Simulation summary

According to DD-PBE0 on HSE06 geometries, Al on Ge's site in alpha-quartz GeO2 (space group P3121) (charge +1, spin 1, about C2 symmetry, nucleus: Ge with 4 O at 1.73 to 1.76 Å, 4.02 Å from the atom with the most spin, mean of 2 alike) has an e²qQ/h of ⁷³Ge of -17.0 MHz and a net unpaired spin inside the atomic Voronoi polyhedron of 0.000 electrons.